First-principles data

[r2SCAN] Na8Al6HSi6O26F (space group P1): calculated E_gap = 3.7 eV
[r2SCAN] LiCuAl(10-10) surface (space group P-3m1): E_vac − E_F = 3.2 eV
[r²SCAN+rVV10] Na2Cd3(PO4)2F2 (space group P2_1/c), no spin: V/N = 13 Å³ per atom
[r²SCAN+rVV10] Fr6AlSb3 (space group P2_1/m): theoretical density = 6.27 g/cc, energy above the lowest-energy combination of other phases = -55 meV per atom
[r2SCAN] Pd13Te3(110) surface (space group Fd-3m): non-dissociative CH4 adsorption energy with the r2SCAN functional = -0.20 eV
[r²SCAN+U] NiCr2O4 (nickel(II) chromite) (space group Imma) (remark: the magnetic order is undecided): magnetic moment per atom = 0.0 μB per atom [observed: NiCr2O4 (spinel): saturation moment per atom = 0.043 μB (4.2 K, at 7.4 kG)]
[r2SCAN] Sc4Ir7As6 (space group Im-3m): V/N = 16 Å³ per atom
[r²SCANh] TlAg8Mg16Ga7S32 (space group P-42m): magnetic moment per atom = 0.0 μB per atom
[r2SCAN] Ni6GeP2 (space group P-62c), H_{i}: H binding energy (one added atom) = -1.18 eV, relaxation volume of one H interstitial = 3.9 Å³, total magnetic moment of the cell with one extra H atom relative to the pristine cell = 0.00 μ_B
[r2SCAN] Zr3Si2As4 (space group Pnma): theoretical density = 6.30 g/cc, energy above the lowest-energy combination of other phases = 40 meV per atom, energy of cohesion = 5.09 eV atom⁻¹, density of states at the Fermi energy = 0.26 per eV per atom
[r2SCAN] Y2ThNi2 (space group Immm): heat of formation = -0.3 eV atom⁻¹
[r2SCAN] TlLa15O24 (space group R-3): magnetic moment per atom = 0.0 μB per atom